{"formula": "InAl5", "sg": "Pmmm", "xc": "DFT-r2SCAN", "remark": "doubtful", "density of states within about 0.2 eV of the Fermi level [states/eV per atom]": 0.359}
{"formula": "Ba2SrIn2As2P2", "sg": "Cm", "xc": "DFT-PBEsol", "computed band gap [eV]": 0.23}
{"formula": "KAgTiF6", "sg": "P312", "xc": "BEEF-vdW", "formation energy [eV per atom]": -2.93}
{"formula": "Pt5PdGe2Si", "sg": "Amm2", "xc": "DFT-HSE06", "volume [Å³ per atom]": 14.9}
{"formula": "Pb4CdTeSe4", "sg": "I4/m", "xc": "BEEF-vdW", "hole mass (harmonic mean over directions) [m_e]": 0.336}
{"formula": "ordered Mg0.5Zn0.5Se", "sg": "R3m", "xc": "PBEsol+U", "remark": "without LO-TO splitting", "highest zone-center phonon frequency [cm⁻¹]": 298}
{"formula": "HfVW", "sg": "P4/nmm", "xc": "AM05", "density of states within about 0.2 eV of the Fermi level [states/eV per atom]": 1.240}
{"formula": "SiSTe", "sg": "R-3m", "xc": "rVV10", "volume [Å³ per atom]": 23.3}
{"formula": "ordered CsZn0.5Mg0.5IBr2", "sg": "I4/mmm", "xc": "MACE-MPA-0+D3(BJ) (machine-learned potential)", "remark": "without LO-TO splitting", "highest zone-center phonon frequency [cm⁻¹]": 208}
{"formula": "TaNbSe", "sg": "P4/nmm", "xc": "rVV10", "density of states within about 0.4 eV of the Fermi level [states/eV per atom]": 0.626, "highest zone-centre vibration of the computed cell [cm⁻¹]": 227.6, "energy of mixing from Ta2Se and Nb2Se in the P4/nmm structure [meV/atom]": -36.35}
{"formula": "ordered In2Se2.5S0.5", "sg": "Cm", "case": "under uniaxial strain of +2.4% in the [010] direction, other dimensions fixed", "xc": "r2SCANh", "computed band gap [eV]": 1.34}
{"formula": "NiCu3", "sg": "I4/mmm", "xc": "DFT (LDA)", "remark": "doubtful: it includes the strain energy of another functional's geometry", "formation energy [eV per atom]": 0.02}